DFT results

r²SCAN with the gap of HSE06, with independent particles run on Li3ScTa2Ir3Ga2As (Imm2) finished: maximum refractive index over all polarization directions at a wavelength of 1550 nm = 4.07
r²SCAN+rVV10 with the gap of HSE06, with independent particles run on CuN3 (I41/amd) finished: maximum refractive index over all polarization directions at a wavelength of 1550 nm = 3.29